First-principles data

optB88-vdW//rev-vdW-DF2 gives SiCl$_{2}$I(a) → SiClI(a) + Cl(a) on the Si-terminated (111) face of CoSi$_{2}$ (remark: the same calculation in rev-vdW-DF2 missed its lab check) an activation barrier from the adsorbed reactant of 0.34 eV.

HSE06 ΔSCF on r2SCAN+rVV10 geometries predicts that a Hf atom (in C6H20HfN3O3Zr; bonded to 2 O and 3 N) of the adsorbed product of the step Zr-O-H* + Hf(NMe2)4 → Zr-O-Hf(NMe2)3* + HNMe2 (earlier: ZrCl4 binds at O-H and loses Cl as HCl, then H2O replaces the grafted group's Cl with OH, releasing HCl (three times)) on silanol-terminated SiO$_{2}$ (α-cristobalite, (101) face) with 4.9 single ≡Si–OH sites per nm² (0.61 nm⁻² coverage) (remark: not checked against measurements; the product may have lower forms; less sure for a transition metal in a compound) has a core-level Hf 4f7/2 binding-energy shift (relative to Hf bonded to 4 N in gaseous Hf(NMe2)4) of 0.59 eV.

r2SCAN meta-GGA predicts that a Si dangling bond (backed by three O) near the interface of SiO2 on Si0.75Ge0.25(110) strained to Si (4.3 Å into the amorphous SiO2 from interface 2, total charge 0, reaction: Si• + NH3 → Si-NH2 + H) (remark: one path at one site in one model; the bonds that change differ from those named; an end point may not be fully relaxed; not checked against measurements) has an energy of the transition state relative to the neutral dangling bond alone and NH3 in the gas of 0.10 eV.

r2SCAN meta-GGA gives an O atom (bonded to 2 In and 1 Zn; 3.75 Å from the defect) at interstitial H (charge -1; as H on metal; nearest metals Zn at 1.8 Å, Zn at 2.0 Å, Ga at 2.0 Å, Ga at 2.8 Å and Zn at 3.1 Å) in amorphous InGaZnO4 (cooled at 3 K/ps) (remark: such values missed their lab check; a learned potential made the glass; usually not the lowest form at this charge) a quadrupole coupling C_Q of ¹⁷O of 5.24 MHz and a field-gradient asymmetry η of 0.46.